Computed values

[DD-r2SCAN] ZnO, Cu_Zn–In_Zn center, in its lowest form at each charge (remark: not checked against measurements): relaxation volume in charge state 0 = 7.7 Å³, biaxial strain coefficient of the formation energy, (001) plane, tensile strain positive, charge state q = 0 = -130 meV/%, strain derivative of the defect formation energy for uniaxial stress along [100] (tensile strain positive), charge state 0, minimum over defect orientations = -48 meV/%, dE_f/dε for uniaxial stress ∥ [100] (ε > 0 in tension, q = 0, max. over orientations) = -30 meV/%
[HSE06 on r2SCAN geometries] In₂O₃ in the amorphous state, O atom (bonded to 3 In; 3.31 Å from the defect) (the higher in coupling of 2 such) at interstitial H (charge +1; as a hydroxyl; nearest metals In at 2.7 Å, In at 2.7 Å, In at 2.7 Å, In at 3.2 Å and In at 3.8 Å) (remark: such values missed their lab check; a learned potential made the glass; the structure isn't a minimum in HSE06): C_Q(¹⁷O) = 5.26 MHz
[DFT (PBEsol)] sphalerite (ZnS), migration of the Li_Zn–Va_Zn pair, path: the lowest for long-range travel, charge -3 (remark: the pair may not be bound; not checked against measurements): diffusion energy barrier = 1.16 eV, migration volume ΔVm = ∂Em/∂P = -1.5 Å³, strain derivative of the migration barrier for biaxial strain in the (001) plane (tensile positive), minimum over orientations = -30 meV/%, dE_m/dε for in-plane biaxial strain, (001) plane (ε > 0 in tension, max. over orientations) = 77 meV/%, (∂Em/∂ε)_min over orientations, uniaxial stress along [110], tension positive = -16 meV/%, (∂Em/∂ε)_max over orientations, uniaxial stress along [110], tension positive = 53 meV/%
[DFT (r2SCAN)] wurtzite GaN (P63mc), B on Ga's site next to Ca on Ga's site, charge 0, Cs symmetry, local vibrational mode: the highest of 9, mainly a stretch of N-B: KE(defect B)/KE(mode) = 0.61, fractional contribution to the kinetic energy of the mode from one nitrogen atom located 1.44 Å from the defect boron = 0.36, tilt of the defect B atom's oscillation direction away from the c-axis = 9 °
[ωB97M-V//ωB97X-D3(BJ)] gaseous MoCl5(OSiMe3), name: pentachloro(trimethylsiloxo)molybdenum: proportion of Cl 3p character in the vertically ionised molecular orbital = 98 %, RMS radius of the orbital vacated by vertical ionization = 2.1 Å
[HSE06 ΔSCF] model 3 of a 4H-SiC slab with SiO₂-covered polar surfaces, Si atom (bonded to 2 O at 1.64 to 1.67 Å, 1 C at 1.94 Å and 1 Si at 2.50 Å; 1.4 Å from the defect's centre; 1.3 Å into the amorphous SiO2 from the interface at the C face (000-1) of 4H-SiC) at an O vacancy (charge 0; 1.7 Å into the amorphous SiO2 from the interface at the C face (000-1) of 4H-SiC) in a stack (remark: atoms' shifts narrowly missed their lab check; one small model of the interface; the frozen core made Si's shifts 12% too large in test molecules): Si 2p core-level shift relative to the same atom in the defect-free structure = -0.69 eV
[optB88-vdW//rev-vdW-DF2] H₂* → 2 H* on Rh(100) (remark: the same calculation in rev-vdW-DF2 missed its lab check; it probably has a faster way to split; no saddle was found on the path): maximum energy along the proposed reaction path, relative to the adsorbed reactant = 0.01 eV, E_max of the proposed path vs. gas-phase reactant = -0.06 eV
[rev-vdW-DF2] Ir(Me-amd)(CO)2 adsorbed on Ir(111) precovered with 5.6 CO per nm², 1.61 nm² cell, Me-amd: N,N'-dimethylacetamidinate: d_max(Ir-C) within the adsorbate = 2.07 Å, d_max(C-O) within the adsorbate = 1.18 Å
[LDA on r2SCAN+rVV10 geometries] a free-standing (100) film of 4 cation layers cut from non-polar orthorhombic (Pbcn) Hf0.5Zr0.5O2, indexed on a 4.9 × 5.7 × 5.2 Å cell, Hf and Zr in alternate planes, bare (remark: not checked against measurements; it may have no barrier to the lower form; only metastable): surface energy γ (mean of both faces) = 2.1 J/m^2, relative energy ΔE referenced to monoclinic P21/c bulk = 1145.7 meV per cation, magnitude of the vacuum-level offset between the two faces = 0.00 eV
[hybrid DFT (HSE06)] rutile TiO₂, Os_Ti, charge +2, spin 1, about C2h symmetry, nucleus: O with 1 Os at 1.87 Å and 2 Ti at 2.09 to 2.10 Å, 1.87 Å from the atom with the most spin, mean of 2 alike: oxygen-17 hyperfine interaction tensor eigenvalue closest to zero = 4.93 MHz, ¹⁷O principal hyperfine coupling constant (middle by magnitude) = 8.91 MHz, largest-magnitude principal value of the ¹⁷O hyperfine tensor = -17.7 MHz, A_iso^core(¹⁷O) = 4.31 MHz
[optB88-vdW on rev-vdW-DF2 geometries] clean AlN(101̄0) surface, ordered monolayer of the thiol C4H10S (R-SH → RS* + H*, R = butyl, H* on a surface anion), 4.32 molecules per nm², 2 per cell (remark: not checked against measurements): grafting energy per molecule from the vapour onto the ungrafted surface (favourable when negative) = -3.38 eV
[transition-state theory on rev-vdW-DF2//r2SCAN+rVV10] β-Si3N4(0001) with 6.0 NH2 and 6.0 NH per nm², etch step (*N)2(*NH)Si(CH3) + HCl(g) → (*N)2(*NH)SiCl + CH4(g) (HCl replacing CH3), 1.50 nm² cell (remark: r2SCAN+rVV10 missed its lab check on barriers; a higher saddle may lie on the way; a proton is already shared or passed in the adsorbed state; the saddle may be that of another motion): log10 k (k in s⁻¹, reaction from the adsorbed state, 25 °C) = -17.7, log10 k (k in s⁻¹, reaction from the adsorbed state, 250 °C) = -3.9, log10 k (k in s⁻¹, reaction from the adsorbed state, 600 °C) = 3.4